Calculated properties

| Formula | Space group | Case | Functional | Average distance from Sn to its 9 nearest neighbors [Å] |
|---|---|---|---|---|
| orthorhombic ordered YSn0.5Ge0.5 | Amm2 | 3 + 3 superlattice | DFT (r2SCAN) | 3.122 |